Calculated properties

| Crystal | Symmetry | System | Theory | Result |
|---|---|---|---|---|
| MgScGaO4(11-20) surface | R3m, rhombohedral | 4.9 Å thick layer | HSE06 | calculated smallest direct gap 4.533 eV |
| In4Ga2NSb5 | P3m1, trigonal | - | PBEsol | volume 29 Å³/atom |
| AgAuSSe(11-20) surface | R3m, rhombohedral | 4.0 Å thick layer | PBEsol | work function 5.7 eV |
| γ′-TiCo3 | - | - | PBE | net moment 0.6 μB/atom |
| HfZrN2 | P-6m2 | (11-20) surface, 9.4 Å film | r2SCAN | work function 3.9 eV |
| yttrium oxide | - | film, in (100) orientation,, around 11 Å in thickness | WC | ionization energy 5.0 eV |
| Be5ZnO6 | Cm, monoclinic | neutral O vacancy (site 1 of 6), 36 atoms per supercell | PBEsol | calculated widest gap near the Fermi level 3.001 eV; calculated gap between filled and empty levels 3.001 eV |
| RbAu5 | P6/mmm, hexagonal | - | LDA | calculated band gap 0.0 eV |
| ZnNiTe2(10-10) surface | P-3m1, trigonal | 14.6 Å thick layer | PBE | work function 4.7 eV |
| ordered Sn0.5Si0.5O2(100) surface | P-421m, tetragonal | 8.9 Å thick layer | PBEsol | electron affinity 5.5 eV |
| hcp magnesium | P63/mmc, hexagonal | neutral H interstitial, 36 atoms per supercell | r2SCAN+rVV10 | density of states within about 0.4 eV of the Fermi level 0.345 states/eV per atom |
| Ti3Ta2Si3 | Ama2, orthorhombic | - | PBEsol | lattice constant a 5.134 Å; lattice constant b 7.450 Å; lattice constant c 12.88 Å |